Simulation summary

| Formula | Symmetry | Case | Theory | Remark | Result |
|---|---|---|---|---|---|
| As2HfMg | R3m, rhombohedral | (11-20) surface plane, film thickness 9.5 Å | r2SCAN+SOC | - | D(E) averaged from about 0.2 eV below to about 0.2 eV above E_F 0.161 states/eV per atom |
| Bi5La6Sb | C2/m, monoclinic | (010) surface plane, film thickness 13.9 Å | r2SCAN+D4 | doubtful: it includes the strain energy of another functional's geometry | surface energy γ 1.0 J/m2 |
| Pd6AlCd | P4/mmm | - | r²SCAN | - | ρ_calc 10.56 g/cm3; average distance from each atom to its closest neighbor 2.711 Å; mean nearest-neighbour (NN) distance of cadmium for a coordination number of 12 2.839 Å; mean nearest-neighbour (NN) distance of aluminum for a coordination number of 12 2.747 Å |
| Nb8TaTi2 | C2/m, monoclinic | - | PET-OMat-S (machine-learned potential) | - | G_VRH 16.30 GPa; VRH-averaged elastic modulus E 47.21 GPa; isotropic Poisson ratio (VRH) 0.448; polycrystalline longitudinal sound velocity 4.523 km/s; polycrystalline transverse sound velocity 1.384 km/s; Debye temperature from elastic wave velocities 178.8 K |
| Ga6SbAs5 | P31m | (10-10) surface, 6.1 Å film | GGA-PBEsol | - | electron affinity χ 4.6 eV |
| MgSc3Fe2 | P4/mmm | (110) surface, 4.4 Å film | PBEsol+DMFT | - | largest persistent d-electron local moment in the paramagnet 0.459 μB; largest instantaneous d-shell magnetic moment 1.816 μB; quasiparticle mass enhancement 1/Z 1.173 |
| Al2Au2LaZn | C2/m, monoclinic | Ni_Au defect, site fraction 1/8 | HSE | - | D(E) averaged from about 0.4 eV below to about 0.4 eV above E_F 0.425 states/eV per atom |
| Cd2MgTe8Zn5 | Cm, monoclinic | - | r²SCAN | - | theoretical E_g 1.6 eV |
| Al3InN7Sc3 | Cm, monoclinic | V_Al× defect (site 3 of 3), 42-site supercell, all Δμ = 0 relative to the elemental phases | r2SCAN+D3(BJ) | - | formation enthalpy 8.3 eV |
| I5In4Tl | R-3m, rhombohedral | In_I× defect (site 1 of 3), calculated in a cell of 30 atoms | r²SCAN | - | average nearest-neighbor outward relaxation at the defect site -0.313 Å; largest atomic shift in the host crystal 0.323 Å |
| S3Sr | Aea2, orthorhombic | (100) surface plane, film thickness 10.1 Å | HSE | - | average distance from each atom to its closest neighbor 2.295 Å; film thickness t from the outermost nuclear positions 8.829 Å; smallest interatomic separation 2.066 Å |
| Ti4AuZn | P4/mmm | - | PET-OMat-S (machine-learned potential) | - | bulk modulus 114 GPa |
| Nb3Pt2V3 | R32, rhombohedral | - | HSE | doubtful: it includes the strain energy of another functional's geometry | formation energy from the elements -0.5 eV atom⁻¹ |
| C3Hf2V | I4/mmm, tetragonal | - | HSE | - | D(E) averaged from about 0.4 eV below to about 0.4 eV above E_F 0.269 states/eV per atom |
| Cd3S4TeZn2 | C2, monoclinic | Ag_Cd defect (site 1 of 3), site fraction 1/9 | r²SCAN | - | a-axis lattice constant 5.729 Å; b lattice parameter 29.80 Å; c lattice constant 3.970 Å; average bond length at the dopant site (4 nearest neighbors) 2.638 Å; relative change in volume per atom -0.954 % |
| Rh5Ta4 | I4/mmm, tetragonal | (100) surface plane, film thickness 12.6 Å | HSE | doubtful: it includes the strain energy of another functional's geometry | surface energy γ 2.8 J/m2 |
| laurionite-type BaClHO | - | - | GLLB-SC | - | theoretical E_g 9.0 eV |
| AsSe2 | C2 | sheet, 1 layer | r2SCAN+D3(BJ) | - | ionisation energy 5.5 eV |
| AsP2SSc4 | Cmmm, orthorhombic | - | r2SCAN+SOC | - | D(E) averaged from about 0.4 eV below to about 0.4 eV above E_F 0.243 states/eV per atom |
| Ti4N4SO | Cm | - | GW (G0W0@PBEsol) | - | theoretical E_g 3.3 eV |
| Al2Mo4TaW | R-3m, rhombohedral | V_Al× defect, 32-site supercell, all Δμ = 0 relative to the elemental phases | OFR2 | doubtful: it includes the strain energy of another functional's geometry | formation enthalpy 2.4 eV |
| AuC2Na | P4/mmm, tetragonal | - | r2SCAN+D3(BJ) | - | cell volume per atom 18 Å³/atom |
| Cd2SeTe | P4/nmm, tetragonal | (100) surface plane, film thickness 8.3 Å | GGA-PBEsol | - | ionisation energy 4.7 eV |
| FeIrTa2V4 | Pm, monoclinic | - | PET-OMat-S (machine-learned potential) | - | formation energy from the elements -0.3 eV atom⁻¹ |